Calculated properties

formula, system, theory, remark, result
InGaZnO4 (R3m) with Ge on 25% of the Ga sites (3.1×10²¹ cm⁻³), "crystal with Ga and Zn in separate layers, periodic array of neutral dopants, at the undoped r2SCAN lattice, no spin-orbit coupling", DFT-r2SCAN, the same calculation in HSE06 missed its lab check; the Fermi level is uncertain, ε_F − ε_v 3.526 eV; optical band gap widening 1.781 eV
Ge (Fd-3m) doped with 0.781 at.% substitutional Bi (3.4×10²⁰ cm⁻³), "periodic array of neutral dopants, at the undoped r2SCAN lattice, no spin-orbit coupling, conduction band edge taken at L", DFT-r2SCAN, the same calculation in HSE06 missed its lab check; the sampled k-points may miss some valleys, ε_F − ε_v 0.716 eV; optical band gap widening 0.351 eV; electron optical mass 0.149 m_0; ω_p (unscreened) 1.78 eV
In2O3 (Ia-3) with Cl on 4.17% of the O sites (1.9×10²¹ cm⁻³), "periodic array of neutral dopants, at the undoped r2SCAN lattice, no spin-orbit coupling", LAK on r2SCAN geometries, the same calculation in HSE06 missed its lab check, ε_F − ε_v 3.614 eV; optical band gap widening 1.724 eV; electron optical mass 0.467 m_0; ω_p (unscreened) 2.38 eV
"heavily indium-doped ZnO (P63mc, 6.25% of the zinc replaced, 2.6×10²¹ dopant atoms/cm³)", "periodic array of neutral dopants, at the undoped r2SCAN lattice, no spin-orbit coupling", TASK on r2SCAN geometries, the same calculation in HSE06 missed its lab check; the Fermi level is uncertain, ε_F − ε_v 3.292 eV; optical band gap widening 1.461 eV
β-phase Ga2O3 (C2/m) doped on Ga sites to Ge/(Ge + Ga) = 2.5 at.% (9.5×10²⁰ Ge atoms/cm³), "periodic array of neutral dopants, site beside 4 O, at the undoped r2SCAN lattice, site symmetry m, no spin-orbit coupling", TASK on r2SCAN geometries, "the same calculation in HSE06 missed its lab check; another form is close in energy, and other methods may prefer it", ε_F − ε_v 4.910 eV; optical band gap widening 0.862 eV; electron optical mass 0.441 m_0; ω_p (unscreened) 1.72 eV
β-Ga2O3 (C2/m) with Zr on 2.5% of the Ga sites (9.5×10²⁰ cm⁻³), "periodic array of neutral dopants, site beside 6 O, at the undoped r2SCAN lattice, no spin-orbit coupling", TASK on r2SCAN geometries, the same calculation in HSE06 missed its lab check, ε_F − ε_v 5.059 eV; optical band gap widening 1.011 eV; electron optical mass 0.454 m_0; ω_p (unscreened) 1.70 eV
"Sn-substituted GaAs (F-43m, 1.56% Sn occupancy on the Ga site, 3.4×10²⁰ cm⁻³)", "periodic array of neutral dopants, at the undoped r2SCAN lattice, no spin-orbit coupling", TASK on r2SCAN geometries, the same calculation in HSE06 missed its lab check; the Fermi level is uncertain; the sampled k-points may miss some valleys, ε_F − ε_v 2.054 eV; optical band gap widening 0.564 eV
"P-substituted SiGe (F-43m, 1.56% P occupancy on the Ge site, 3.7×10²⁰ cm⁻³)", "ordered alloy, periodic array of neutral dopants, at the undoped r2SCAN lattice, no spin-orbit coupling", TASK on r2SCAN geometries, the same calculation in HSE06 missed its lab check, ε_F − ε_v 1.217 eV; electron optical mass 0.336 m_0; ω_p (unscreened) 1.23 eV